DFT (r2SCAN) predicts that LiZrPtTl (F-43m) has an electron density of states mass of 2.8 m_e, an effective density of conduction states at 300 K of 1.2e+20 per cm³, a distance to the next conduction band of 0.80 eV, a hole mass of 0.63 m_e, a hole density of states mass of 4.2 m_e and an effective density of valence states at 300 K of 2.1e+20 per cm³.
r2SCAN+rVV10 gives monoclinic HS2V (P2_1/m) an electron mass within layers of 2.8 m_e, an electron density of states mass of 6.8 m_e, an effective density of conduction states at 300 K of 4.4e+20 per cm³, a distance to the next conduction band of its spin of 0.00 eV, a hole mass of 2.9 m_e and a hole mass within layers of 2.3 m_e.
r2SCAN+rVV10 predicts that cubic At6Cs2LiSc (Fm-3m) has an electrons per atom (filled shells, Cs 5p) of 6.0, a band centre from the valence band top (filled shells, Cs 5p) of -8.00 eV, an electrons per atom (filled shells, Sc 3d) of 1.6, a band centre from the valence band top (filled shells, Sc 3d) of -2.02 eV, an electrons per atom (filled shells, At 6p) of 5.5 and a band centre from the valence band top (filled shells, At 6p) of -1.57 eV.
r2SCAN shifted to the HSE06 gap gives CaMnOSe (Cmc21) a refractive index at long wavelengths of 2.22, an electronic permittivity of 4.94, a refractive index at 589 nm of 2.34, a birefringence at long wavelengths of 0.101, a birefringence at 589 nm of 0.142 and a Abbe number of 13.
DFT (r2SCAN) predicts that monoclinic C2FeGd2 (C2/m) has a nearest neighbours (Fe–C) of 1.87 Å and a nearest neighbours (Gd–C) of 2.40 Å.
DFT (r2SCAN) predicts that monoclinic AgO6Se2Sr (C2/c) has a field gradient Vzz (Ag) of 4.85 ×10²¹ V/m², a field gradient's asymmetry (Ag) of 0.62, a field gradient Vzz (Sr) of -2.39 ×10²¹ V/m², a field gradient's asymmetry (Sr) of 0.09, a quadrupole coupling size (Sr) of 17.6 MHz and a highest NQR line (Sr) of 2.93 MHz.
r2SCAN+U+rVV10 predicts that trigonal BiCl6CsMn (P312) has a volume of 34.2 Å³/atom.
r2SCAN+rVV10 predicts that LaScSe3 (Pnma) has a mean electron effective mass of 0.54 m_e.
r2SCAN+rVV10 predicts that tetragonal AsBa2Sb2Sc2 (I4/mmm) has a mean Bader basin volume (Ba) of 32.4 Å³, a mean Bader basin volume (Sc) of 12.7 Å³, a mean Bader basin volume (Sb) of 52.2 Å³ and a mean Bader basin volume (As) of 29.6 Å³.
DFT (r2SCAN) predicts that FeSn2 (Fddd) has a states at the Fermi level of 0.40 per eV per atom.
DFT (r2SCAN) predicts that monoclinic C3Ge3W2Y4 (C2/c) has a plasma frequency of 2.14 eV, a rms Fermi velocity of 2.83 ×10⁵ m/s, a resistivity times mean free path of 34.3 ×10⁻¹⁶ Ω m², a lowest plasma frequency of 1.91 eV, a highest plasma frequency of 2.27 eV and a resistivity times mean free path along best axis of 31.4 ×10⁻¹⁶ Ω m².
hybrid DFT (HSE06) gives trigonal Ce2Cl2Ge (P-3m1) a calculated least direct gap of 0.86 eV.